Calculated properties

[HSE06 (partly with r2SCAN force constants) + T-matrix and Boltzmann transport] Si (elemental silicon), interstitial Ru atom, neutral, 2 unpaired electrons, 1e20 defects/cm³, 300 K, relaxation-time approximation (remark: the same calculation in r2SCAN missed its lab check; leaves out scattering by the defect's spin or reorientation; from a small supercell, whose images affect the defect strongly): cut-off frequency below which phonon modes account for 50% of the lattice heat conduction = 1.5 THz, MFP below which phonons contribute 50% of the lattice thermal conductivity = 1000 nm
[harmonic transition-state theory on r2SCAN+rVV10//rev-vdW-DF2] H loss from adsorbed CH₃CH(CH₃)OH to give CH₃CH(CH₃)O* and H* on Ir(111) after preadsorption of 1.9 C5H5 per nm², 1.61 nm² cell (remark: the same calculation in rev-vdW-DF2 missed its lab check on clean surfaces' barriers; the layer has a lower arrangement that the search missed; any barrier to entering the layer is left out; may be too fast, as any rise to the separated fragments isn't counted): log10 of the reactive sticking coefficient at 300 °C, neglecting site blocking by the layer = -1.1
[HSE06+D3(BJ)//r2SCAN+rVV10] Ta on 1L 1T-SnS₂ (one adsorbed atom), including any reaction with the surface (remark: the same calculation in r2SCAN+rVV10 missed its lab check; it reacts with the surface, and a lower structure may well be missing; the program warned about an electronic state): energy gain on adsorption of an isolated atom, E(slab) + E(free atom) − E(adatom/slab) = 7.01 eV
[HSE] corundum (aluminum(III) oxide), Ge on the Al site adjacent to Mg on the Al site, charge +1, spin 1/2, about C1 symmetry, nucleus: O with 4 Al at 1.87 to 2.03 Å, 2.56 Å from the atom with the most spin (remark: HSE06, which gave the structure, may spread the hole too far; the sign means little, as η is near 1): ¹⁷O CQ = -0.96 MHz, EFG asymmetry parameter η = 0.97
[r2SCAN molecular dynamics] hydroxylated m-HfO₂ (001) bearing 7.6 bridge-bonded OH groups per nm², one impact of a neutral 25 eV Ar atom, incident along the normal, aimed at a point 0.1 Å from the highest Hf atom, on a line that passes 1.83 Å from O at the top and 1.78 Å from O 0.3 Å below the top, slab at 0 K, depths below the host's highest atom, negative above it (remark: one trajectory, not a mean): instantaneous penetration depth of the projectile at 38.9 fs = -0.56 Å, instantaneous penetration depth of the projectile at 47.9 fs = -1.11 Å, instantaneous penetration depth of the projectile at 56.9 fs = -1.68 Å, instantaneous penetration depth of the projectile at 65.9 fs = -2.26 Å, instantaneous penetration depth of the projectile at 74.9 fs = -2.84 Å
[rev-vdW-DF2//r2SCAN+rVV10] Br/Mo(211) with 8.3 Br atoms nm⁻² adsorbed on the originally clean surface, 0.97 nm² cell (remark: r2SCAN+rVV10 missed its lab check on level shifts; r2SCAN+rVV10's magnetism here may be an artefact): φ = 4.81 eV, work function change upon surface modification = 0.46 eV
[r2SCAN+rVV10//rev-vdW-DF2] the reaction Al(C2H5)2(dmap)* → Al(C2H5)(dmap)* + C2H5* on Al-terminated θ-CuAl2(001), dmap: 1-dimethylamino-2-propoxide (remark: the same calculation in rev-vdW-DF2 missed its lab check): energy barrier for the surface reaction from the adsorbed initial state = 0.52 eV, transition-state energy referenced to the vapor-phase reactant = -1.40 eV
[HSE] α-quartz silicon(IV) oxide, Hf on the Si site adjacent to an O interstitial, in its lowest form at each charge (remark: depends on the cell's size; not checked against measurements): lowest eigenvalue of the elastic dipole tensor in charge state -2, with the Fermi level at the VBM (positive for lattice expansion) = -0.4 eV, P2 (principal elastic dipole components ordered P1 ≤ P2 ≤ P3, positive = expansive), q = -2, EF = E_VBM = 12.7 eV, largest principal value of the elastic dipole tensor in charge state -2 with the Fermi level at the VBM (positive for lattice expansion) = 14.4 eV
[r²SCAN] (V_O + N) near the interface of Al₀.₂₅Ga₀.₇₅N(0001) with overlying Al₂O₃, 1.1 Å into the amorphous Al2O3 from interface 2, the N face, (000-1), of Al0.25Ga0.75N against Al2O3 (remark: one site in one model; the same calculation in HSE06 missed its lab check): (+1/0) charge transition level above the VBM of Al₀.₂₅Ga₀.₇₅N = 0.17 eV, (0/-1) charge transition level above the VBM of Al₀.₂₅Ga₀.₇₅N = 1.64 eV
[HSE] nitrogen on the oxygen site near the interface of a-SiO₂ on a-InGaZnO₄, 6.5 Å into the amorphous InGaZnO4 from interface 1, at a site bonded to 1 Ga + 1 In + 1 Zn (remark: one site in one model; a metastable level; the glass itself may hold the carrier; this method missed its lab check; includes rebonding): charge transition level above the a-InGaZnO₄ VBM for 0 → -1, at the fixed geometry of the initial charge state = 3.40 eV, lattice relaxation energy following the vertical 0 → -1 transition = 1.62 eV, charge transition level above the a-InGaZnO₄ VBM for -1 → 0, at the fixed geometry of the initial charge state = 0.39 eV, lattice relaxation energy following the vertical -1 → 0 transition = 1.40 eV, mass-weighted displacement ΔQ between charge states 0 and -1 = 10.0 amu^½ Å
[PBEsol on r2SCAN+rVV10 geometries] T-phase (P42/nmc) Hf₀.₅Zr₀.₅O₂ (101) film with 6 layers of metal ions and vacuum on both sides, indexed on a 3.6 × 3.6 × 5.2 Å cell, Hf and Zr in alternate planes, bare, doped with 2 N for O and 1 O vacancy per 45 Å² cell, dopants in the middle layers (remark: not checked against measurements; the doped film is only metastable; includes a rearrangement of a face): magnitude of the change in the vacuum-level step ΔE_vac due to doping = 0.27 eV
[r²SCAN] Mg-doped InAlP₂ (P-4m2, 1.4×10²¹ cm⁻³, 12.5% of Al sites substituted), ordered alloy, periodic array of neutral dopants, at the undoped r2SCAN lattice, no spin-orbit coupling (remark: not checked against measurements): ratio of doped to pristine band group velocity at the Fermi level, with supercell folding corrected for = 0.95, spectral weight of the band crossing EF after unfolding = 81 %, Mg-projected weight of the band at EF = 0.9 %, band weight on replaced host atom (undoped, at FS) = 0.7 %
[r2SCAN+rVV10] bare TiN(100) facet, reaction AlMe2(OiPr) → AlMe(OiPr)* + Me* (dissociative adsorption), 1.16 nm² cell (remark: its electronic state is in doubt): TS bond length of the Al–C bond that is cleaved = 3.34 Å, lower bound on the imaginary frequency of the transition state = 110 cm⁻¹
[RPBE-D3//r2SCAN+rVV10] Ti(OiPr)4 adsorbed on Ge(100)-(2×1), with one OH and one H on each dimer, and every OH on the same side of the row, coverage 0.39 per nm², intact (remark: not checked against measurements; at best metastable, as a reacted form is lower in r2SCAN+rVV10): adsorption energy (negative if bound) = -0.97 eV
[CCSD(T) with measured sublimation enthalpies] the reaction W(CH3)6(g) + 6 HCOOH(g) → W(s) + 12 CO(g) + 15 H2(g): heat of reaction at 298 K (ΔH) = 6.82 eV
[rev-vdW-DF2//r2SCAN+rVV10] 2 × 1 H-covered (001) surface of cubic 3C-SiC, reaction NH3(g) + H* → NH2* + H2(g) (exchange with a surface group; the two bonds swap partners) at a surface Si atom, 1.52 nm² cell (remark: not checked against measurements): energy of adsorption before reaction, with negative values for bound states = -0.20 eV, reaction energy from separated reactants to separated products = -0.32 eV, E(adsorbed products) − E(separated reactants), before desorption = -0.37 eV, E_des of the gaseous product = 0.05 eV
[ωB97M-V//ωB97X-D3(BJ)] gas-phase dissociation TeCl(NEt2)⁻ → Te(NEt2) + Cl⁻ (remark: not checked against measurements): 0 K dissociation energy = 0.64 eV
[ωB97M-V//r2SCAN+rVV10] α-AlF3(01-12) at its fivefold site, ligand transfer F* + SiCl(CH3)3 → Cl* + SiF(CH3)3, which hands Cl to a top Al atom (originally bonded to 5 F), 1.92 nm² cell (remark: not checked against measurements; the ligand ends on another atom): reaction energy from the separated reactants to the separated products = -0.07 eV, desorption energy (E_des) of the gas-phase product = 1.14 eV
[r2SCAN+rVV10] Co_2 cluster on the clean GaN(101̄0) surface, lowest form found, unreacted with the surface (remark: this method missed its lab check; the intact adatom is only metastable): binding energy per atom relative to isolated adatoms (positive = bound) = 0.44 eV, ΔE for detaching one adatom to infinite separation on the surface = 0.88 eV
[transition-state theory on rev-vdW-DF2//r2SCAN+rVV10] β-Si3N4(0001) with 6.0 Si-H and 6.0 NH per nm², etch step (*N)2(*NH)SiH + H2O(g) → (*N)2(*NH)Si(OH) + H2(g) (H2O replacing H), 1.50 nm² cell (remark: r2SCAN+rVV10 missed its lab check on barriers): log₁₀[r(1 Torr, 25 °C)/s⁻¹] for reaction from the gas phase (r per free site) = -19.2, log₁₀[r(1 Torr, 250 °C)/s⁻¹] for reaction from the gas phase (r per free site) = -10.4, log₁₀[r(1 Torr, 600 °C)/s⁻¹] for reaction from the gas phase (r per free site) = -5.6, base-10 logarithm of the first-order rate constant in s⁻¹ for reaction of the adsorbed reactant at 25 °C = -14.3, base-10 logarithm of the first-order rate constant in s⁻¹ for reaction of the adsorbed reactant at 250 °C = -3.4, base-10 logarithm of the first-order rate constant in s⁻¹ for reaction of the adsorbed reactant at 600 °C = 2.4
[r2SCAN+rVV10] AlN(0001), with three F for every four top Al atoms, etch step *AlF + HF(g) → *AlF-F + H (on 1 N) (HF splitting its H-F bond), at a site with one Al that starts bonded to F at 1.67, N at 1.91, N at 1.93 and N at 1.93 Å, 1.00 nm² cell (remark: not checked against measurements; other bonds change too; the polar slab has an unscreened field): energy of the same dissociation from the separated reactants to its lowest product found, which may be bonded otherwise than in the equation = -1.56 eV
[HSE06 ΔSCF on r2SCAN+rVV10 geometries] clean m-ZrO₂(1̄11), surface Zr atom (bonded to 5 O, and to O of the adsorbate; 1.1 Å below the adsorbate-free surface's top heavy atom) beside intact adsorbed EtCOOH, coverage 0.75 per nm² (remark: its lab check passed, but had no case like this; its calibration, in a metal, may not carry over; at best metastable, as a reacted form is lower; a bond of the surface opens; less sure for a transition metal in a compound): Zr 3d5/2 binding energy (referenced to the vacuum level of the adsorbate-free surface, calibrated to one measured line) = 186.66 eV
[HSE06 on r2SCAN geometries] amorphous indium-zinc oxide (5:1 In:Zn), In atom (bonded to 5 O; to 6 O without the defect; 1.81 Å from the defect) at an O vacancy (charge +2; the missing O was bonded to 4 In; nearest metals In at 1.8 Å, In at 2.4 Å, In at 2.9 Å, In at 3.0 Å and Zn at 3.2 Å) (remark: such values missed their lab check, which had only other elements; a learned potential made the glass): QCC C_Q for In-115 = -209 MHz
[r2SCAN+rVV10] 4-atom Bi cluster supported on H-covered Ru(0001) (one full layer of H, all in fcc hollows), lowest flat-lying form: shortest Bi-Bi bond length in the cluster = 3.24 Å, shortest bond length to surface Ru = 2.70 Å, overall charge state of the cluster from Bader charge analysis = 1.13 e, ms of the cluster (Hirshfeld, net) = 0.0 μB, adhesion energy of the cluster to the support, without cluster relaxation energy (positive = attractive) = 6.41 eV
[transition-state theory with Eckart tunneling on r2SCAN-D4//ωB97X-D3(BJ)] gas-phase conversion of SiH₂I₂ to SiHI₂SiCl₃ via silylation by Si₂Cl₆ with release of SiHCl₃ (remark: not checked against measurements): log10 of the high-pressure-limit rate constant (cm³ molecule⁻¹ s⁻¹) at 100 °C = -52.5, log10 of the high-pressure-limit rate constant (cm³ molecule⁻¹ s⁻¹) at 200 °C = -44.8, log10 of the high-pressure-limit rate constant (cm³ molecule⁻¹ s⁻¹) at 300 °C = -39.7, log10 of the high-pressure-limit rate constant (cm³ molecule⁻¹ s⁻¹) at 400 °C = -36.1
[rev-vdW-DF2] polar α-In₂Se₃-type monolayer In₂S₃ covered with a monolayer of MoSe₂, 2×2 on √3×√3 cells, rotated by 30°, the polar layer strained to fit, as the polar layer's dipole switches from away from MoSe2 to toward it (remark: not checked against measurements; rough, as the gap is nearly or fully closed): change in the electric potential rise from the lower to the upper vacuum region = 2.653 V
[r2SCAN on r2SCAN+rVV10 geometries] amorphous CaMgSi2O6, reaction Mg-O + NH3 → Mg-NH2 + H-O of one molecule with one Mg-O bond, at one 2.01 Å bond picked for a low transition state, with the attacked Mg bonded to 4 O, and the leaving O to 1 Si, 2 Mg and 1 Ca at angles of 87°, 113° and 126° to the bond (remark: not checked against measurements; a learned potential made the glass; other bonds change too; the search is unsure in glasses with a metal): relative energy ΔE of the reactant complex (free gas + empty glass = 0) = -0.23 eV
[binary-encounter-Bethe (BEB) theory on G0W0 levels//ωB97X-D3(BJ)] gaseous SiHMe(OEt), name: ethoxohydrido(methyl)silicon (remark: not checked against measurements): electron-impact total ionization cross section (TICS) at 8 eV = 0.0266 Å², electron-impact total ionization cross section (TICS) at 10 eV = 0.323 Å², electron-impact total ionization cross section (TICS) at 12 eV = 0.714 Å², electron-impact total ionization cross section (TICS) at 15 eV = 2.06 Å², electron-impact total ionization cross section (TICS) at 20 eV = 5.34 Å², electron-impact total ionization cross section (TICS) at 30 eV = 10.1 Å²
[HSE06-D3(BJ)//r2SCAN+rVV10] β-ZrF4(100), reaction Zr* + 4 F* + en(g) → Zr vacancy + ZrF4(en)(g) (en = ethylenediamine) at a top Zr atom (originally bonded to 6 F), 1.54 nm² cell (remark: not checked against measurements): overall reaction energy, normalized per atom removed = 1.33 eV
[r2SCAN+rVV10] monolayer SiGeSeTe adopting the SnS structure, with Si and Se located above Ge and Te, lowest form kept from a search in a 2×2 cell, on the polar form's lattice, space group P1 (remark: not checked against measurements; only roughly relaxed, and may have returned to the polar or another known form): magnitude of the electrostatic potential step across it = 0.48 V, thickness from atomic positions (z_max − z_min) = 3.76 Å
[r2SCAN ΔSCF on r2SCAN+rVV10 geometries] bare Pd(111), F atom (bonded to 3 Pd of the surface; one of 2 alike) of reacted ClF3 (split into Cl (on Pd) and 3 × F (on Pd)), coverage 0.95 per nm² (remark: its lab check passed, but had no case like this; other products may be lower): F 1s core-level binding energy (CLBE, Fermi-level reference, aligned to one measured peak) = 681.87 eV
[LAK on r2SCAN geometries] amorphous indium-zinc oxide (1:1 In:Zn), Zn atom (bonded to 4 O; 2.99 Å from the defect) at an O vacancy (charge 0; the missing O was bonded to 2 In and 2 Zn; nearest metals In at 1.4 Å, Zn at 1.7 Å, In at 2.6 Å, Zn at 2.7 Å and Zn at 3.0 Å) (remark: such values missed their lab check; a learned potential made the glass; it may ionize in a larger cell): ⁶⁷Zn quadrupole coupling C_Q (eQV_zz/h) = 19.3 MHz